Computed values

monoclinic RhRu5 (C2/m, #12), (100) slab, 19.6 Å thin film | DFT-PBEsol | γ_surf 2.97 J/m²
wurtzite CdTe (P63mc), (10-10) surface, 15.9 Å film | DFT-PBEsol | γ_surf 0.24 J/m²
6H-ZnS (P63mc), (10-10) surface, 4.4 Å film | PET-OMAD-S (machine-learned potential) | γ_surf 0.86 J/m²
GaAlSb2 (Cm), (010) surface, 8.4 Å film | DFT-PBE | γ_surf 0.38 J/m²
MnP-type NiSi (Pnma), (100) surface, 7.7 Å film | DFT-PBEsol | γ_surf 2.42 J/m²
tetragonal GaZr2 (I4/mcm, #140), (100) slab, 6.6 Å thin film | DFT-r2SCAN (remark: doubtful: it includes the strain energy of another functional's geometry) | γ_surf 2.25 J/m²
Ag2CuAl (I-4m2), (100) surface, 5.7 Å film | DFT-PBE (remark: doubtful: it includes the strain energy of another functional's geometry) | γ_surf 1.07 J/m²
CsCl-type GaIr, (110) slab, 6.5 Å thin film | DFT-PBE | γ_surf 1.26 J/m²